DFT results

compound	system	theory	remark	shortest Sn-Ti distance from the solute [Å]	shortest Sn-Mo distance from the solute [Å]	shortest Sn-N distance from the solute [Å]	Bader charge of the Sn solute [e]	Hirshfeld magnetic moment of the Sn solute [μB]	Voronoi volume of the Sn solute [Å³]
Sn segregant at the Ti-terminated Mo(110)/TiN(111) coincidence interface	most stable site, one solute atom per 0.98 nm², matched at 14:13 surface cells, rotated by 0.8°, TiN strained by 0.2% and -2.7%	r2SCAN	an idealized interface, with no sites tried inside the TiN	2.76	2.79	3.75	-0.64	0.00	17.1